Formula & Case & Theory & Remark & Result \\
\hline
amorphous In-Ga-Zn oxide (In:Ga:Zn = 1:3:6) & O atom (bonded to 1 Ga and 3 Zn; 3.77 Å from the defect) at an O vacancy holding two H (charge +2; as one H on metal and a hydroxyl; the missing O was bonded to 1 Ga and 3 Zn; nearest metals Ga at 1.7 Å, Zn at 2.0 Å, Zn at 2.1 Å, Zn at 2.4 Å and Ga at 3.3 Å) & DFT-r2SCAN & such values missed their lab check; a learned potential made the glass; includes a lasting rearrangement of the glass & C_Q (e²qQ/h) of ¹⁷O 4.29 MHz; EFG tensor asymmetry 0.51 \\
amorphous InGaZnO4 of low density (5.53 g/cm³) & In atom (bonded to 4 O and 1 H; to 5 O without the defect; 2.32 Å from the defect) at an O vacancy holding two H (charge +2; as one H on metal and a hydroxyl; the missing O was bonded to 4 In; nearest metals In at 2.3 Å, In at 2.3 Å, In at 2.3 Å, In at 2.6 Å and Ga at 3.6 Å) & DFT-r2SCAN & such values missed their lab check, which had only other elements; a learned potential made the glass & ¹¹⁵In nuclear quadrupole coupling constant (C_Q) 267 MHz; EFG tensor asymmetry 0.69 \\
R-type 2L-BN in a sliding-induced stacking transition from Ab Bc to Ab Ca & site order: bottom to top, uppercase = anion & r²SCAN+rVV10 & not checked against measurements & interlayer binding energy E_b 19.75 meV/Å²; sliding energy barrier 4.52 meV per unit cell; interlayer slip barrier per unit interface area 0.836 meV/Å²; peak shear stress between the layers 289 MPa; 2D elastic coefficient C11 for an individual layer 304.7 N/m; 2D elastic coefficient C12 for an individual layer 64.7 N/m \\
a-SiCN:H (21 at.% H, Si₄₆N₃₂C₂₆H₂₈) & reaction Si-H + HF → Si-F + H2 of one molecule with one Si-H bond, at one 1.49 Å bond picked as typical, with the attacked Si bonded to H at 1.49, N at 1.81, C at 1.94 and C at 2.13 Å, and the leaving H to 1 Si & r²SCAN+rVV10 & the glass is a bond-switching model; this glass's gap and easiest reactions may be those of defects & ZPVE contribution to the reactant-complex energy (w.r.t. the infinitely separated molecule and glass) 0.00 eV; zero-point vibrational energy (ZPVE) correction to the saddle-point energy relative to the free molecule and the gas-free glass -0.04 eV; ZPE of products minus ZPE of reactants (free gas and empty glass as reactants, by-product removed to the gas phase) -0.14 eV \\